- (101̄0) face of AlN with one F adsorbed on each topmost Al site and one H on each topmost N site, etch step *Al + *NH2 + HBr(g) → *Al-Br + NH3(g) (HBr turning NH2 into NH3; once the site has reacted with 1 HBr), periodic slab with a lateral area of 0.93 nm²: RPBE//r²SCAN+rVV10 (remark: not checked against measurements; a higher saddle may lie on the way; a lower path may exist; includes the relief of any strain from the step before; the reference surface relaxed to a lower form; the saddle covers only a later part of the step) activation barrier relative to the adsorbed reactants 3.20 eV, transition-state energy relative to the separated reactants 3.26 eV
- O vacancy with added H and OH near the interface of SiO2 on the polar faces of 4H-SiC, 0.9 Å into a-SiO₂ from interface 1, SiO₂/4H-SiC(0001) (Si face): HISS (remark: one site in one model; a lower structure may be missing; not checked against measurements) binding energy (positive if bound) relative to a free H atom and a free OH radical (charge +2 before and after) 9.11 eV, binding energy (positive if bound) relative to a free H atom and a free OH radical (charge +1 before and after) 9.12 eV, binding energy (positive if bound) relative to a free H atom and a free OH radical (charge 0 before and after) 6.58 eV, binding energy (positive if bound) relative to a free H atom and a free OH radical (Fermi level at the VBM of 4H-SiC) 9.11 eV, binding energy (positive if bound) relative to a free H atom and a free OH radical (Fermi level at mid-gap of 4H-SiC) 7.34 eV, binding energy (positive if bound) relative to a free H atom and a free OH radical (Fermi level at the CBM of 4H-SiC) 6.58 eV
- initially bare 4H-SiC(112̄0) after adsorption of 29.8 H per nm², lateral cell area of 1.07 nm²: r²SCAN+rVV10 (remark: a rebuilt layer, which a real surface needn't reach; from a provisional projection) average H–Si ICOHP of added H bonded to 1 Si -6.16 eV, mean ICOBI per H–Si bond, added H with 1 Si neighbors 0.92
- polar o-Hf₀.₅Zr₀.₅O₂ co-doped with cation-site La (6.25%) and anion-site H (3.12%), mechanically free, single SQS configuration Hf₁₅Zr₁₅La₂O₆₂H₂, uniform polarization flip, spacer layers turn polar and polar layers turn into spacers: HSE06 on r²SCAN+rVV10 geometries (remark: not checked against measurements; the band's highest image may be no saddle; may be too low, as this method's own top may lie elsewhere; another path to the same state is lower) switching barrier E_b 47.3 meV per formula unit
- Pt_5 supported on CH₃-passivated Si(111), every top-layer Si atom capped by a single CH₃, lowest-energy isomer identified, without surface reaction: rev-vdW-DF2 (remark: the same calculation in r2SCAN+rVV10 missed its lab check; includes a change of depth between the clusters; a larger cell may hold a lower, longer shape; rests on an intact structure that is metastable against reacting with the surface) ΔE of fission into supported clusters of size 3 and 2 2.37 eV
- vacancy on the Ga site near the interface of SiO₂ on both polar surfaces of GaN, 3.3 Å inside GaN from interface 1 (GaN Ga face (0001) against SiO₂), bonded to 4 N, E_F at the top of the GaN valence band, μ_Ga = μ(α-Ga): HISS (remark: one site in one model; a broken-symmetry spin state; a hybrid's energy for a metal is a doubtful reference; not checked against measurements) defect formation energy in charge state +1 6.49 eV
- HfZrO4 in Pc, N on O's site next to Sr on Hf's site, polar orthorhombic phase, Hf and Zr in alternate (001) planes, charge 0, spin 1/2, on the O site with 2 Hf and 1 Zr at a mean 2.11 Å, about C1 symmetry, nucleus: O with 2 Hf at 1.99 to 2.18 Å and 1 Zr at 2.12 Å, 2.72 Å from the atom with the most spin: HSE06 p-projected spin magnetization within the atom's PAW sphere 0.015 electrons
- Nb₂N in #162, vacancy-mediated migration of Hf, substitutional on the Nb site, paired with V_Nb: RPBE on r²SCAN geometries (remark: the same calculation in r2SCAN missed its lab check) diffusion activation energy at constant vacancy concentration 2.99 eV
- GaAlSb₂ in #115, Ni on the Al site (Ni_Al), ordered alloy: r²SCAN+rVV10 with HSE06 band edges (remark: a charge may not be stable; this method missed its lab check) lowest stable net charge -2 e
- polar o-ZrO₂ with 6.25% of the cations replaced by Sn, (111) film, 0% biaxial strain, Zr₃₀Sn₂O₆₄ SQS cell, homogeneous polarization switching via the tetragonal phase: LDA (remark: not checked against measurements) switching barrier E_b 36.5 meV per formula unit, relative energy of the reversed state (initial state = 0, dopants not redistributed) 0.8 meV per formula unit, half the switched polarization along c 55.0 μC/cm²
- baddeleyite (ZrO₂), F-Ti pair (F_O–Ti_Zr), charge state +1, at the O site coordinated by 3 Zr at 2.05–2.16 Å: r²SCAN (remark: such values missed their lab check) initial-state O 1s core-level binding energy shift relative to the pristine crystal for an atom 3.1 Å from the defect center 0.19 eV, initial-state O 1s core-level binding energy shift relative to the pristine crystal for an atom 3.2 Å from the defect center 0.18 eV, initial-state contribution to the O 1s XPS binding-energy shift from the pristine crystal, averaged over 2 atoms 3.3 Å from the defect centre 0.22 eV, initial-state O 1s core-level binding energy shift relative to the pristine crystal for an atom 3.5 Å from the defect center 0.34 eV, initial-state O 1s core-level binding energy shift relative to the pristine crystal for an atom 5.2 Å from the defect center 0.33 eV
- amorphous GaZnO_x (Ga/Zn = 1/1), Ga atom (with a share of the trapped electrons; neighbours O at 1.85, 1.85 and 1.94 Å; nearest metal Ga at 2.46 Å; 1.43 Å from the defect) at an O vacancy with one H 2.2 Å away (charge -1; as H on metal; the missing O was bonded to 2 Ga and 2 Zn; the metals nearest to the vacant site are Ga at 1.4 Å, Ga at 1.6 Å, Zn at 2.1 Å, Zn at 2.6 Å and Zn at 2.7 Å): LAK on r²SCAN geometries (remark: such values missed their lab check; a learned potential made the glass; metals trap two of the electrons; the sign means little, as η is near 1) ⁷¹Ga quadrupolar coupling constant C_Q 16.7 MHz, EFG tensor asymmetry 0.92
- amorphous GaZnO_x (Ga/Zn = 5/1), O atom (bonded to 1 Ga and 2 Zn at 1.79 to 1.91 Å), pristine, quenched model 7: r²SCAN (remark: such values missed their lab check; a learned potential made the glass) ¹⁷O quadrupole coupling constant (C_Q) 6.10 MHz, EFG tensor asymmetry 0.22
- reaction Al(CH3CH(CH2)CH3)3* → Al(CH3CH(CH2)CH3)2* + CH3CH(CH2)CH3* on Al-terminated θ-CuAl2(001) precovered with 1.6 hfac per nm², 1.83 nm² cell, hfac: hexafluoroacetylacetonate: optB88-vdW//rev-vdW-DF2 (remark: the same calculation in rev-vdW-DF2 missed its lab check on clean surfaces' barriers; the surface itself rearranges; it may split as it lands; the barrier may be far too high, as the top wasn't joined to the reactant; no saddle, as the path falls straight to the products) energy of the highest point on the proposed path relative to the adsorbed reactant 0.44 eV
- SiMe3Cl adsorbed on bare tetragonal SrTiO3(001), TiO2-ended, adsorbed as the whole molecule, 0.83 per square nanometre: ωB97M-V//r²SCAN+rVV10 (remark: not checked against measurements; the real surface's reconstruction is left out; at best metastable, as a reacted form is lower in r2SCAN+rVV10) binding energy to the surface (negative if bound) -0.86 eV
- adsorbate-free Co (0001) facet, C atom (in C3H9Si; bonded to 3 H and Si; one of 3 alike) of the adsorbed product of the step SiHMe3 → SiMe3* + H*, θ = 1.19 nm⁻²: r²SCAN ΔSCF on r²SCAN+rVV10 geometries (remark: not checked against measurements; the product may have lower forms) core-level C 1s binding-energy shift (relative to C bonded to 3 H and Si in gaseous SiHMe3, after adding the adsorbate-free surface's work function) -1.49 eV, initial-state part of the C 1s shift (relative to C bonded to 3 H and Si in gaseous SiHMe3, after adding the adsorbate-free surface's work function) 0.92 eV, final-state (screening) part of the C 1s shift (relative to C bonded to 3 H and Si in gaseous SiHMe3, after adding the adsorbate-free surface's work function) -2.41 eV